First-principles data

Task: estimate the RPBE result for O-site P (next to 1 Cd, 1 Mg and 4 Zn) in ordered Mg₀.₅Cd₀.₂₅Zn₀.₂₅O (P4mm, no. 99) (sublattice concentration 1/16) (remark: doubtful: it includes the strain energy of another functional's geometry).
Answer: substitution energy 4.58 eV